DFT results

At the HSE level, a neutral Mg antisite on the vanadium site in magnesium vanadium oxide (MgV2O6) (space group C2/m, monoclinic) (27-atom simulation cell) shows a calculated widest gap near the Fermi level of 3.388 eV, a calculated gap between filled and empty levels of 3.388 eV, a net spin moment of the cell of 1 μB and a largest spin moment on one atom of 0.419 μB.

At the GGA-PBE level, a neutral F vacancy in KBe2BO3F2 (space group R32) (36-atom cell, from the pure elements) (remark: doubtful: it includes the strain energy of another functional's geometry) shows a formation energy of 6.65 eV.

At the MACE-MPA-0 (machine-learned potential) level, a neutral O vacancy defect (next to 3 Ga and 1 Mg) in inverse spinel MgGa2O4 (space group Imma, orthorhombic) (vs. pure elements, 28 atoms/cell) shows a formation energy of 5.43 eV.

According to MACE-MPA-0 (machine-learned potential), a neutral N vacancy defect (next to 2 Hf and 4 Zr) in hafnium zirconium nitride (HfZr2N3) (space group P2_1/m, monoclinic) (vs. pure elements, 24 atoms/cell) has a formation energy of 3.07 eV.

At the DFT-LDA level, a (11-20) slab of L11 NiCu (space group R-3m, rhombohedral) (7.4 Å thick film) (remark: doubtful: it includes the strain energy of another functional's geometry) shows a surface energy of 2.61 J/m2.

According to GGA-PBEsol, Ni3RuGeSi (space group Pmn2_1, orthorhombic) has an energy of mixing from Ni4GeSi and Ru4GeSi in the Pmn21 structure of -19.68 meV/atom.

According to GGA-PBE, a (11-20) slab of CdPb intermetallic (space group P-6m2, hexagonal) (8.5 Å thick film) (remark: doubtful: it includes the strain energy of another functional's geometry) has a surface energy of 0.32 J/m2.

According to r²SCAN, a (010) slab of lutetium selenide (Lu2Se3) (space group Immm, orthorhombic) (8.3 Å thick film) has an electron affinity of 3.74 eV.

According to SevenNet-l3i5 (machine-learned potential), cesium copper sulfide (Cs3CuS) (space group P6_3/mmc, hexagonal) has an elastic constant C11 of 18.08 GPa, an elastic constant C12 of 18.21 GPa, an elastic constant C13 of 19.34 GPa, an elastic constant C33 of 42.46 GPa, an elastic constant C44 of 2.53 GPa and a highest zone-centre vibration of the computed cell of 210.0 cm⁻¹.

At the PBE+D4 level, a 2D sheet of aluminum nitride (AlN) shows an electron affinity of 2.22 eV.

At the GGA-PBEsol level, the (001) surface of K4NaCl5 (space group I4/m) (9.2 Å film) shows an ionization potential of 6.26 eV.

According to GGA-PBE, KSbF6 (space group P4_2/mcm, tetragonal) has a formation energy of -2.57 eV/atom.

At the GGA-PBEsol level, lanthanum scandium oxide (LaScO3) (space group P2_1/m, monoclinic) shows a density of 4.942 g/cm³, a mean distance to the nearest neighbour of 2.086 Å, a lattice constant a of 6.110 Å, a lattice constant b of 3.986 Å, a lattice constant c of 6.661 Å and a β of the conventional cell of 106.1 °. Experiment gives LaScO3 (perovskite, Pnma) a density of 5.786 g/cm³ (from unit-cell volume).

At the r²SCAN level, 1T-PtSe2 (space group P-3m1) shows a density of states within about 0.2 eV of the Fermi level of 0.194 states/eV per atom.

According to PET-OMat-S (machine-learned potential), niobium chromium carbide (NbCr3C4) (space group C2/m, monoclinic) has a formation energy of 0.02 eV/atom.

At the DFT-LDA level, a (100) slab of MgGeO3 (space group C2/m, monoclinic) (21.3 Å thick film) (remark: doubtful: it includes the strain energy of another functional's geometry) shows a surface energy of 1.20 J/m2.